Simulation summary

thermal atomic layer deposition of Rh on Rh(111) from RhH(CO)4 and CH3OH, with RhH(CO)4 dosed first, doses: 10 Pa for 2 s then 100 Pa for 10 s, with 5 s purges by a mean-field microkinetic model on rev-vdW-DF2 (worse than guessing on published processes) (remark: this model missed its lab check; the model has no sink for the precursor's carbon, so any that stays limits growth; unlimited, CVD-like growth from an endless supply of gas, with solid C favoured) → net growth per cycle of rhodium at a deposition temperature of 100 °C 8.0 atoms/nm², net growth per cycle of rhodium at a deposition temperature of 200 °C 5200 atoms/nm², net growth per cycle of rhodium at a deposition temperature of 300 °C 150000 atoms/nm², net growth per cycle of rhodium at a deposition temperature of 400 °C 140000 atoms/nm²